DFT results

| Crystal | System | Method | Remark | min E_seg vs. substitutional solute in bulk CuAl2 (E_seg < 0: segregation favored) [eV] |
|---|---|---|---|---|
| Ni substituting for Al at the Σ5 (310)[001] symmetric tilt grain boundary in θ-CuAl2 | one solute atom per 0.91 nm² | r2SCAN meta-GGA | not checked against measurements | -0.95 |